[TPSS] Pt4PdCu7 in No. 164, manganese-on-copper substitution (Mn(Cu)) (site 1 of 4), 14.3% Mn: density of electronic states g(E) within roughly 0.4 eV on either side of the Fermi level = 0.523 states/eV per atom, degree of spin polarisation around EF = -3.77 %, net μ_spin per cell = 4.097 μ_B, highest spin magnetic moment among all atomic sites = 3.502 μ_B